DFT results

RPBE run on zinc solute at the Σ5 (210)[001] coincidence-site-lattice symmetric tilt boundary in bcc tungsten, one solute atom per 0.90 nm² (remark: the same calculation in r2SCAN missed its lab check) finished: ΔE_seg for the most stable segregation site, bulk W substitutional reference (negative = attractive) = -1.08 eV